Calculated properties

| formula | space group | method | result |
|---|---|---|---|
| Cu3(PO4)2 | No. 164 | DFT-r2SCAN | magnetic polarization J 0.20 T |
| Sr2NiSbO6 | No. 87 | r2SCAN+U | magnetic polarization J 0.096 T |
| Ba12Pd6Ag | No. 204 | DFT-r2SCAN | magnetic polarization J 0.041 T; degree of spin polarisation at the Fermi energy 4 % |
| Ni6GaGe | No. 123 | DFT-r2SCAN | magnetic polarization J 0.17 T; degree of spin polarisation at the Fermi energy -75 % |
| K2CrAs2 | No. 72 | r2SCAN+rVV10 | magnetic polarization J 0.16 T; degree of spin polarisation at the Fermi energy 100 % |
| RhPd2Pt5 | No. 69 | DFT-r2SCAN | magnetic polarization J 0.39 T; degree of spin polarisation at the Fermi energy -20 % |
| Ti2VMn5B2 | No. 127 | DFT-r2SCAN | magnetic polarization J 0.68 T; degree of spin polarisation at the Fermi energy -55 % |
| VFe5Pt6 | No. 65 | DFT-r2SCAN | magnetic polarization J 1.08 T; degree of spin polarisation at the Fermi energy -45 % |
| CoPd2Cu | P4/mmm | DFT-r2SCAN | magnetic polarization J 0.57 T; degree of spin polarisation at the Fermi energy -62 % |
| Mg2CrV3O8 | No. 148 | r2SCAN+U | magnetic polarization J 0.24 T |
| La3PN5 | I4/mcm | DFT-r2SCAN | magnetic polarization J 0.088 T; degree of spin polarisation at the Fermi energy -82 % |
| Sr2MgPuO6 | No. 14 | r2SCAN+U | magnetic polarization J 0.17 T |